PET-OMat-S (machine-learned potential) gives Ga5N2P2Sb in I-4m2 a lowest optical phonon at the zone centre (negative if imaginary) of 53.29 cm⁻¹.
PET-OMat-S (machine-learned potential) predicts that Ti4Co3IrP4 in P-43m has a lowest optical phonon at the zone centre (negative if imaginary) of 147.0 cm⁻¹.
DFT-PBEsol gives Ba4Ta2O9 in P63/m a lowest optical phonon at the zone centre (negative if imaginary) of 37.46 cm⁻¹, a mean electronic relative permittivity of 3.944, a long-wavelength refractive index (mean over directions) of 1.986 and a birefringence (extraordinary less ordinary index) of -0.124.
PET-OMat-S (machine-learned potential) gives PdNi12Ag3 in P4/mmm a lowest optical phonon at the zone centre (negative if imaginary) of 68.39 cm⁻¹.
HSE06+D3(BJ) gives C28H30O2S2 in P-1 (under an applied pressure of 1.5 GPa) a lowest optical phonon at the zone centre (negative if imaginary) of 45.16 cm⁻¹.
PBEsol+D3(BJ) predicts that TeAsI in P3m1 has a lowest optical phonon at the zone centre (negative if imaginary) of 82.18 cm⁻¹.
SevenNet-l3i5 (machine-learned potential) gives NbAlCo in P63/mmc a lowest optical phonon at the zone centre (negative if imaginary) of -41.67 cm⁻¹.
DFT-PBEsol gives Fr4AgBr3 in Cmmm a lowest optical phonon at the zone centre (negative if imaginary) of 17.92 cm⁻¹, an onset of strong absorption (10 per μm) of 2.277 eV, a reflectance at 589 nm of 17.29 %, a refractive index at 589 nm of 2.423, an extinction coefficient at 589 nm of 0.030 and a refractive index at 193 nm of 1.781.
DFT-PBEsol gives Cr3W2 in C2/m a lowest optical phonon at the zone centre (negative if imaginary) of 134.1 cm⁻¹.
MACE-MPA-0 (machine-learned potential) predicts that Cr6RuPd in Pm-3 has a lowest optical phonon at the zone centre (negative if imaginary) of 73.18 cm⁻¹.
PET-OMat-S (machine-learned potential) gives Mo2PdNiSi2 in F-43m a lowest optical phonon at the zone centre (negative if imaginary) of -27.54 cm⁻¹.
rVV10 gives C6H4ClNO2 in P1 (at 2 GPa) a lowest optical phonon at the zone centre (negative if imaginary) of 80.32 cm⁻¹.
MACE-MPA-0 (machine-learned potential) predicts that RhCo3Ag in R3m has a lowest optical phonon at the zone centre (negative if imaginary) of 56.70 cm⁻¹.
PET-MAD-S 1.6 (machine-learned potential) gives InNbH5 in Imma a lowest optical phonon at the zone centre (negative if imaginary) of -635.6 cm⁻¹.
hybrid DFT (HSE06) gives TaIr2 in Fd-3m a lowest optical phonon at the zone centre (negative if imaginary) of -126.3 cm⁻¹.
PET-OMat-S (machine-learned potential) gives Fe2NiSi in P4/mmm a lowest optical phonon at the zone centre (negative if imaginary) of 148.5 cm⁻¹.
DFT-PBEsol predicts that Mg6ZnGa2 in P-62m has a lowest optical phonon at the zone centre (negative if imaginary) of 66.71 cm⁻¹.
PET-MAD-S 1.6+D3(BJ) (machine-learned potential) gives Ga7P2As3Sb2 in Cm a lowest optical phonon at the zone centre (negative if imaginary) of 48.08 cm⁻¹.
SevenNet-l3i5 (machine-learned potential) predicts that CrFe5Pt in R3m has a lowest optical phonon at the zone centre (negative if imaginary) of 41.72 cm⁻¹.
MACE-MPA-0 (machine-learned potential) gives Sn4PbZnSe6 in C2/m a lowest optical phonon at the zone centre (negative if imaginary) of -71.85 cm⁻¹.
PET-OMat-S (machine-learned potential) predicts that Ru3CoNiAl5 in P4mm has a lowest optical phonon at the zone centre (negative if imaginary) of 81.12 cm⁻¹.
GAM gives GaAl3P4 in Pmm2 (-0.75% biaxial strain in the (100) plane) a lowest optical phonon at the zone centre (negative if imaginary) of 100.3 cm⁻¹, a mean electronic relative permittivity of 7.779 and a long-wavelength refractive index (mean over directions) of 2.789.
PET-MAD-S 1.6 (machine-learned potential) gives ZnGe3C2 in P3m1 a lowest optical phonon at the zone centre (negative if imaginary) of 80.20 cm⁻¹.
r²SCAN+D3(BJ) gives La2SiBr2 in P-3m1 a lowest optical phonon at the zone centre (negative if imaginary) of 66.19 cm⁻¹.